Relaxed structures from a DFT study of Sn on Ga's site at the As core of the 90° Shockley partial in GaAs (F-43m)

They can include metastable forms and reference structures, such as a clean host or a free molecule. Learned potentials proposed many of the starting structures, and made any amorphous part.

The defect in the dipole's cell (As288Ga287Sn, net moment 1 μB), relaxed in r2SCAN:
576
Lattice="19.6274 -19.6999 0.0151 21.968 19.6999 -0.0305 0 0 16.0337" pbc="T T T"
As 20.432 -16.827 0.02
Ga 22.724 -15.999 0.016
As 15.679 -13.53 0.019
As 22.621 -13.543 0.01
Ga 18.002 -12.709 0.018
As 10.979 -10.246 0.025
As 17.968 -10.249 0.012
Ga 20.288 -9.434 0.007
As 20.32 -6.976 0.006
Ga 22.637 -6.154 0
Ga 29.475 -6.238 0.01
Ga 8.595 -6.114 0.02
Ga 15.703 -6.137 0.002
As 29.498 -3.796 -0.007
As 36.207 -3.778 -0.009
As 8.505 -3.658 0.021
As 22.757 -3.694 -0.003
Ga 3.815 -2.867 0.018
Ga 18.189 -2.867 -0.001
As 18.532 -0.423 -0.001
As 38.181 -0.437 -0.009
Ga 1.128 0.416 0.022
As 35.438 2.827 0.013
As 21.14 2.872 -0.006
As 14.36 3 -0.009
Ga 23.47 3.707 -0.01
Ga 37.749 3.713 0
Ga 16.641 3.752 -0.001
As 30.6 6.105 0.027
As 16.709 6.187 0.004
As 23.581 6.162 -0.004
Ga 19.001 6.994 -0.003
Ga 25.91 6.976 0
Ga 32.934 6.967 0.002
As 19.02 9.441 0.002
As 25.947 9.437 -0.001
Ga 14.425 10.207 0.02
Ga 21.319 10.261 -0.007
Ga 28.271 10.262 0.011
As 21.282 12.715 -0.011
As 28.247 12.726 -0.003
Ga 16.673 13.477 -0.009
Ga 23.584 13.541 -0.01
As 23.478 15.996 -0.018
Ga 18.833 16.8 -0.01
As 3.463 -0.416 0.081
Ga 7.913 0.397 0.06
Ga 30.583 3.617 0.07
As 14.394 12.646 0.058
Ga 31.786 -3.054 0.156
Ga 13.888 0.619 0.269
As 32.21 -0.677 0.53
Ga 11.645 0.609 1.305
As 34.515 -0.577 1.729
Ga 12.178 -6.047 1.946
As 12.241 -3.567 1.854
As 28.737 -0.48 1.946
Ga 24.323 0.425 1.927
As 10.971 2.93 1.896
Ga 8.704 7.006 1.945
As 16.981 -16.819 2.024
Ga 19.29 -15.985 2.026
As 19.172 -13.533 2.018
As 26.046 -13.509 1.989
Ga 14.473 -12.739 2.023
Ga 21.478 -12.716 2.013
As 14.466 -10.258 2.014
As 21.437 -10.262 2.009
As 28.303 -10.263 1.986
Ga 30.613 -9.513 1.998
Ga 9.815 -9.384 2.033
Ga 16.802 -9.429 2.018
Ga 23.739 -9.437 2.007
As 30.598 -7.088 2
As 16.839 -6.962 2.02
As 23.761 -6.985 2.004
As 9.828 -6.894 2.02
Ga 19.176 -6.151 2.012
Ga 26.064 -6.181 1.998
As 5.027 -3.67 2.031
As 19.303 -3.691 2.015
As 26.149 -3.725 1.994
Ga 35.068 -2.967 1.986
Ga 21.639 -2.857 1.999
Ga 28.449 -2.94 2
Ga 14.684 -2.808 1.979
As 21.968 -0.409 1.981
Ga 17.499 0.412 2.029
Ga 39.321 0.432 1.965
As 4.239 2.87 2.005
As 17.716 2.87 2.003
As 24.635 2.872 1.983
Ga 34.14 3.586 1.998
Ga 20.017 3.7 2.001
Ga 27.007 3.668 1.991
Ga 6.494 3.751 1.963
Ga 13.213 3.819 1.968
As 27.087 6.138 1.998
As 34.097 6.086 2
As 13.27 6.238 1.999
As 20.126 6.156 2.001
Ga 29.434 6.946 2.037
Ga 15.573 6.986 2.007
Ga 22.434 6.987 2.001
As 15.578 9.422 2.02
As 22.471 9.445 2.001
As 29.462 9.433 2.015
Ga 17.866 10.246 2.006
Ga 24.785 10.271 2.002
As 17.827 12.696 2.002
As 24.761 12.732 1.999
Ga 20.118 13.514 1.994
Ga 27.08 13.57 2.004
As 20.014 15.965 1.978
Ga 22.292 16.81 1.984
As 21.994 19.271 1.986
Ga 32.877 -6.288 2.099
Ga 7.348 -2.791 2.067
As 15.21 -0.399 2.059
Ga 4.657 0.423 2.071
As 31.705 2.752 2.117
As 32.829 -3.858 2.189
As 7.038 -0.338 2.205
Ga 31.001 0.37 2.369
As 11.757 -0.361 3.634
Sn 35.84 0.4 3.822
Ga 11.193 -2.749 3.915
Ga 27.624 0.403 3.906
Ga 9.86 3.8 3.925
As 9.848 6.232 3.941
As 20.441 -16.824 4.03
Ga 22.735 -15.996 4.028
As 15.692 -13.518 4.026
As 22.62 -13.545 4.018
Ga 18.015 -12.703 4.022
Ga 24.912 -12.724 4.009
As 10.98 -10.256 4.031
As 24.864 -10.277 4.007
As 17.976 -10.248 4.017
Ga 27.16 -9.481 3.995
Ga 13.304 -9.383 4.01
Ga 20.295 -9.435 4.013
As 20.326 -6.98 4.011
As 27.154 -7.047 4.001
As 13.323 -6.896 3.986
Ga 29.462 -6.335 4.002
Ga 22.637 -6.153 4.006
Ga 15.68 -6.106 4.022
Ga 8.673 -5.998 4.03
As 29.455 -3.92 3.986
As 22.752 -3.698 4.002
As 36.234 -3.728 4.001
As 15.777 -3.641 4.03
As 8.701 -3.492 4.034
Ga 3.788 -2.878 4.025
Ga 25.064 -2.878 3.996
Ga 18.158 -2.847 4.016
As 38.353 -0.466 4.015
As 3.456 -0.422 4.025
As 25.329 -0.424 3.974
Ga 1.143 0.423 4.009
Ga 14.055 0.396 4.046
Ga 20.866 0.422 4.019
As 28.144 2.826 4.019
As 14.285 2.869 3.956
As 21.153 2.873 4.001
As 7.576 2.997 3.992
As 35.423 2.993 4.033
Ga 16.579 3.684 4
Ga 23.484 3.704 3.992
Ga 37.798 3.733 4.002
As 16.68 6.14 4.009
As 23.594 6.165 3.998
Ga 12.138 7.017 4.001
Ga 18.978 6.964 4.004
Ga 25.924 6.989 3.998
Ga 32.934 6.952 4.013
As 12.13 9.445 4.005
As 19.008 9.417 4.004
As 25.969 9.459 4.001
Ga 14.438 10.205 4.03
Ga 21.307 10.249 4.005
Ga 28.299 10.303 4.01
As 21.272 12.703 4.002
As 28.306 12.787 4.002
Ga 16.684 13.509 4.007
Ga 23.573 13.53 4.001
As 23.459 15.985 3.995
Ga 18.892 16.767 3.999
As 18.52 -0.405 4.073
Ga 30.567 3.605 4.11
As 30.594 6.094 4.067
As 14.419 12.638 4.061
Ga 31.668 -3.044 4.205
Ga 8.075 0.608 4.291
As 31.163 -0.636 4.715
Ga 10.313 0.599 5.329
As 28.861 -0.62 5.745
As 10.942 2.922 5.907
As 16.977 -16.815 6.049
Ga 19.29 -15.987 6.039
As 19.169 -13.533 6.031
As 26.046 -13.505 6.027
Ga 14.512 -12.693 6.032
Ga 21.478 -12.719 6.025
As 21.434 -10.264 6.02
As 28.309 -10.261 5.999
As 14.485 -10.227 6.012
Ga 30.61 -9.484 6.025
Ga 9.815 -9.387 6.034
Ga 16.818 -9.419 6.02
Ga 23.735 -9.442 6.01
As 30.602 -7.054 6.029
As 16.853 -6.961 6.012
As 23.754 -6.992 6.011
As 9.827 -6.898 6.032
Ga 26.059 -6.202 6.006
Ga 19.186 -6.15 6.014
Ga 12.174 -6.049 6.01
As 26.127 -3.756 6.004
As 5.002 -3.699 6.021
As 19.311 -3.695 6.008
As 12.228 -3.563 6.007
Ga 28.426 -3.023 5.971
Ga 35.089 -2.968 6.016
Ga 21.645 -2.863 6.007
Ga 7.308 -2.811 6.018
As 34.779 -0.496 6.005
As 21.975 -0.416 6.016
Ga 24.288 0.44 5.994
Ga 39.37 0.444 6.04
As 4.235 2.877 6.021
As 17.694 2.866 6.01
As 24.616 2.884 6.005
Ga 13.233 3.712 5.969
Ga 20.011 3.689 6.002
Ga 26.973 3.702 5.995
Ga 6.501 3.755 6.022
As 20.121 6.149 6.007
As 13.257 6.162 5.989
As 27.074 6.163 6.011
As 34.15 6.179 6.027
Ga 8.71 7 5.962
Ga 15.553 6.961 6.013
Ga 22.432 6.976 6.003
Ga 29.418 6.973 6.044
As 15.572 9.405 6.03
As 22.468 9.434 6.007
As 29.456 9.451 6.022
Ga 17.864 10.229 6.006
Ga 24.782 10.256 6.006
As 17.835 12.679 6.001
As 24.752 12.715 6.003
Ga 20.123 13.513 6.014
Ga 27.067 13.547 6
As 20.025 15.967 6.017
Ga 22.305 16.818 6.009
As 22.057 19.285 6.017
Ga 32.897 -6.289 6.079
As 32.864 -3.854 6.144
Ga 14.639 -2.779 6.057
As 6.756 -0.401 6.098
Ga 4.478 0.414 6.065
Ga 17.322 0.421 6.07
As 31.901 2.831 6.141
Ga 34.215 3.725 6.09
As 14.93 -0.33 6.197
Ga 32.531 0.448 6.429
As 10.201 -0.387 7.638
Ga 10.816 -2.773 7.915
As 25.493 -0.42 7.927
Ga 27.882 0.419 7.873
Ga 35.944 0.402 7.936
Ga 9.874 3.769 7.927
As 20.442 -16.823 8.047
Ga 22.732 -15.993 8.038
As 15.683 -13.522 8.04
As 22.628 -13.537 8.03
Ga 18.007 -12.704 8.036
Ga 24.91 -12.678 8.019
As 10.977 -10.239 8.046
As 17.97 -10.245 8.029
As 24.88 -10.235 8.016
Ga 13.314 -9.409 8.02
Ga 20.291 -9.431 8.025
Ga 27.184 -9.439 8.003
As 20.323 -6.973 8.023
As 27.2 -6.991 8.011
As 13.354 -6.938 7.994
Ga 22.64 -6.152 8.017
Ga 29.504 -6.203 8.027
Ga 8.595 -6.113 8.037
Ga 15.702 -6.136 8.019
As 36.232 -3.796 8.01
As 8.504 -3.657 8.038
As 15.829 -3.681 8.012
As 22.759 -3.692 8.013
As 29.559 -3.745 8.014
Ga 3.819 -2.868 8.043
Ga 18.186 -2.866 8.016
Ga 25.078 -2.863 8.001
As 18.529 -0.422 8.016
As 38.239 -0.436 8.004
Ga 20.847 0.425 7.999
As 35.451 2.837 8.043
As 7.631 2.878 8.002
As 21.139 2.873 8.011
As 28.179 2.859 7.975
As 14.36 3 8.007
Ga 23.469 3.709 8.007
Ga 37.764 3.723 8.029
Ga 16.641 3.752 8.014
As 30.598 6.112 8.044
As 9.842 6.203 7.961
As 16.709 6.187 8.018
As 23.58 6.164 8.013
Ga 12.139 6.977 7.99
Ga 19.001 6.995 8.012
Ga 25.909 6.978 8.017
Ga 32.931 6.977 8.03
As 12.133 9.409 7.999
As 19.02 9.443 8.016
As 25.946 9.438 8.017
Ga 14.428 10.204 8.036
Ga 21.32 10.259 8.014
Ga 28.271 10.263 8.027
As 21.285 12.712 8.018
As 28.246 12.727 8.014
Ga 16.688 13.461 8.007
Ga 23.587 13.539 8.013
As 23.483 15.994 8.013
Ga 18.855 16.794 8.01
As 3.481 -0.416 8.118
Ga 1.156 0.422 8.085
Ga 7.912 0.397 8.079
Ga 30.579 3.626 8.094
As 14.402 12.644 8.073
Ga 31.87 -3.019 8.206
Ga 13.888 0.618 8.286
As 32.423 -0.627 8.712
Ga 11.645 0.609 9.321
As 34.706 -0.61 9.783
As 12.241 -3.565 9.871
As 28.766 -0.473 9.936
Ga 24.32 0.427 9.942
As 10.971 2.93 9.913
As 16.985 -16.815 10.049
Ga 19.291 -15.982 10.048
As 19.172 -13.531 10.037
As 26.047 -13.507 10.007
Ga 14.469 -12.738 10.044
Ga 21.479 -12.714 10.031
As 14.465 -10.257 10.032
As 21.439 -10.259 10.026
As 28.305 -10.261 10.003
Ga 30.614 -9.513 10.013
Ga 16.801 -9.43 10.035
Ga 23.741 -9.434 10.023
As 30.603 -7.086 10.016
As 16.838 -6.962 10.037
As 23.766 -6.982 10.019
As 9.828 -6.891 10.038
Ga 19.175 -6.151 10.028
Ga 26.07 -6.176 10.012
Ga 12.178 -6.046 9.963
As 19.301 -3.691 10.031
As 26.159 -3.719 10.005
Ga 35.1 -3.031 10.025
Ga 21.637 -2.856 10.013
Ga 28.462 -2.933 10.012
Ga 14.684 -2.807 9.997
As 21.966 -0.408 9.997
Ga 17.498 0.413 10.047
Ga 39.278 0.431 10.028
As 4.243 2.871 10.027
As 17.715 2.871 10.019
As 24.633 2.874 9.999
Ga 34.147 3.579 10.039
Ga 20.017 3.702 10.018
Ga 27.004 3.67 10.009
Ga 6.497 3.753 9.982
Ga 13.213 3.818 9.985
As 27.086 6.14 10.015
As 34.098 6.08 10.019
As 13.27 6.236 10.015
As 20.125 6.157 10.018
Ga 8.705 7.008 9.961
Ga 15.574 6.983 10.023
Ga 22.433 6.986 10.02
As 15.58 9.418 10.036
As 22.471 9.443 10.022
As 29.461 9.437 10.031
Ga 17.868 10.241 10.024
Ga 24.786 10.27 10.021
As 17.829 12.689 10.026
As 24.763 12.73 10.02
Ga 20.115 13.522 10.019
Ga 27.081 13.569 10.024
As 20.005 15.976 10.016
Ga 22.286 16.815 10.011
As 21.965 19.273 10.022
Ga 9.814 -9.38 10.053
Ga 32.888 -6.309 10.119
As 5.03 -3.671 10.054
Ga 7.35 -2.792 10.087
As 15.21 -0.398 10.077
Ga 4.667 0.424 10.103
As 31.699 2.774 10.14
Ga 29.431 6.951 10.054
As 32.851 -3.878 10.229
As 7.045 -0.338 10.229
Ga 31.01 0.397 10.42
As 11.757 -0.361 11.651
Ga 11.194 -2.748 11.932
Ga 27.638 0.4 11.908
Ga 35.685 0.416 11.93
Ga 9.861 3.799 11.942
As 20.44 -16.825 12.049
Ga 22.733 -15.996 12.046
As 15.675 -13.541 12.041
As 22.618 -13.546 12.035
Ga 17.999 -12.716 12.038
Ga 24.91 -12.725 12.026
As 10.98 -10.257 12.047
As 17.97 -10.258 12.033
As 24.863 -10.279 12.024
Ga 27.158 -9.484 12.012
Ga 13.303 -9.383 12.027
Ga 20.289 -9.441 12.029
As 27.151 -7.05 12.016
As 20.323 -6.984 12.026
As 13.323 -6.895 12.003
Ga 29.46 -6.342 12.019
Ga 22.635 -6.155 12.02
Ga 15.68 -6.106 12.039
Ga 8.674 -5.998 12.049
As 29.449 -3.927 11.999
As 22.751 -3.699 12.013
As 15.777 -3.641 12.047
Ga 3.785 -2.877 12.044
Ga 25.063 -2.877 12.004
Ga 18.158 -2.847 12.033
As 3.444 -0.422 12.046
As 25.338 -0.424 11.982
As 38.07 -0.43 11.963
Ga 1.123 0.418 12.035
Ga 20.868 0.422 12.036
As 28.144 2.826 12.034
As 14.285 2.87 11.973
As 21.152 2.874 12.018
As 35.412 2.861 12.025
As 7.577 2.995 12.01
Ga 16.579 3.684 12.017
Ga 23.484 3.702 12.01
Ga 37.751 3.702 12.011
As 16.68 6.139 12.026
As 9.847 6.229 11.957
As 23.594 6.163 12.016
Ga 12.137 7.013 12.017
Ga 18.978 6.963 12.022
Ga 25.924 6.987 12.017
Ga 32.937 6.951 12.031
As 12.127 9.439 12.021
As 19.008 9.416 12.025
As 25.969 9.457 12.019
Ga 14.437 10.189 12.048
Ga 21.305 10.25 12.024
Ga 28.3 10.302 12.029
As 21.269 12.707 12.024
As 28.308 12.786 12.02
Ga 16.68 13.486 12.035
Ga 23.571 13.532 12.019
As 23.456 15.986 12.016
Ga 18.842 16.817 12.01
As 36.223 -3.763 12.054
As 8.703 -3.492 12.053
As 18.52 -0.404 12.09
Ga 14.055 0.396 12.064
Ga 30.561 3.62 12.134
As 30.591 6.105 12.083
As 14.418 12.617 12.084
Ga 31.66 -3.055 12.225
Ga 8.081 0.608 12.311
As 31.131 -0.648 12.701
Ga 10.316 0.6 13.348
As 28.847 -0.635 13.759
As 10.944 2.923 13.924
Ga 19.27 -15.998 14.049
As 19.159 -13.542 14.045
As 26.044 -13.508 14.043
Ga 14.505 -12.699 14.044
Ga 21.468 -12.726 14.041
As 21.427 -10.27 14.036
As 28.304 -10.267 14.016
As 14.484 -10.232 14.028
Ga 30.606 -9.491 14.041
Ga 16.815 -9.422 14.036
Ga 23.729 -9.448 14.026
As 30.593 -7.064 14.047
As 16.852 -6.963 14.028
As 23.746 -6.998 14.026
As 9.828 -6.898 14.049
Ga 19.185 -6.151 14.03
Ga 26.05 -6.21 14.021
Ga 12.175 -6.049 14.027
As 26.109 -3.763 14.015
As 5.003 -3.701 14.036
As 19.313 -3.696 14.024
As 12.229 -3.563 14.025
Ga 28.407 -3.039 13.981
Ga 21.647 -2.864 14.022
Ga 35.053 -2.931 14.037
Ga 7.309 -2.811 14.034
As 34.74 -0.469 13.962
As 21.981 -0.417 14.03
Ga 24.297 0.436 14.007
Ga 39.23 0.416 13.989
As 4.236 2.875 14.037
As 17.694 2.866 14.027
As 24.618 2.881 14.021
Ga 13.233 3.713 13.987
Ga 20.011 3.688 14.02
Ga 26.974 3.697 14.013
Ga 6.501 3.753 14.038
As 20.121 6.148 14.025
As 13.257 6.162 14.006
As 27.076 6.159 14.028
As 34.151 6.157 14.034
Ga 8.709 6.996 13.978
Ga 15.553 6.959 14.032
Ga 22.432 6.974 14.02
As 22.468 9.432 14.023
As 29.456 9.451 14.04
Ga 17.863 10.226 14.028
Ga 24.783 10.255 14.023
As 17.83 12.674 14.029
As 24.752 12.714 14.019
Ga 20.11 13.53 14.024
Ga 27.067 13.546 14.017
As 19.999 15.989 14.019
Ga 22.283 16.825 14.017
As 21.964 19.284 14.004
As 16.955 -16.825 14.051
Ga 9.816 -9.388 14.05
Ga 32.889 -6.299 14.093
Ga 14.64 -2.779 14.074
As 6.757 -0.402 14.113
Ga 4.48 0.413 14.076
Ga 17.323 0.421 14.087
As 31.895 2.835 14.142
Ga 34.224 3.693 14.062
Ga 29.418 6.974 14.063
As 15.571 9.401 14.051
As 32.847 -3.87 14.16
As 14.931 -0.33 14.215
Ga 32.474 0.44 14.395
As 10.202 -0.388 15.656
Ga 10.816 -2.774 15.932
As 25.495 -0.425 15.946
Ga 27.888 0.411 15.897
Ga 9.874 3.769 15.944
Ga 24.903 -12.687 16.034
As 24.869 -10.246 16.033
Ga 27.171 -9.455 16.019
Ga 13.314 -9.412 16.036
As 27.176 -7.013 16.028
As 13.354 -6.94 16.01
As 15.83 -3.682 16.029
Ga 25.075 -2.867 16.019
Ga 20.851 0.423 16.015
Ga 35.86 0.374 15.956
As 7.631 2.877 16.019
As 28.182 2.852 15.992
As 9.841 6.202 15.978
Ga 12.138 6.977 16.007
As 12.13 9.408 16.016
